At the r²SCAN+rVV10 level, a gain peak (mostly the O-H stretch of hydrogen-bonded OH bonded to Si) in the infrared difference spectrum (after less before, reacting groups only, field normal to the surface, 20 cm-1 line width) of the step Hf-O-H* + SiH(NMe2)3 → Hf-O-SiH(NMe2)2* + HNMe2 (earlier: HfCl4 binds at O-H and loses Cl as HCl, then H2O replaces the grafted group's Cl with OH, releasing HCl (three times)) on α-cristobalite SiO$_2$(101) surface with 4.9 single silanol groups per nm² (1.6 nm² cell) (remark: not checked against measurements; the product may have lower forms) shows a per-cell gain in infrared absorption intensity, given as that of one equally tall line of 720 km/mol.